With LDA, we obtain for the (10-10) hexagonal TiCoSn surface (P63/mmc) (11.4 Å film) a vacuum work function of 5.00 eV.